DFT results

| compound | symmetry | theory | result |
|---|---|---|---|
| Mn2GaSi | I4mm, #107 | DFT (r2SCAN) | bulk modulus B 118 GPa |
| quartz-type BPO4 | P3121 | hybrid DFT (HSE06) | calculated smallest valence-to-conduction band separation at the same k-point 9.57 eV |